Computed values

At the r2SCAN level, V_Si^0 (4-fold site) in GeSi2C2Sn (P3m1, trigonal) (24-atom host supercell) shows a largest shift of a host atom of 0.354 Å. According to PBEsol, a neutral O interstitial in L12 Fe3Pt (Pm-3m) (32-atom cell) has a largest shift of a host atom of 0.181 Å. At the PBE level, B_i^0 in VCrSr2O6 (Fm-3m, cubic) (40-atom host supercell) shows a largest shift of a host atom of 0.746 Å. At the PBE+D3(BJ) level, H_i^0 in Ga2TeSe (P-6m2, hexagonal) (32-atom host supercell) shows a largest shift of a host atom of 0.397 Å.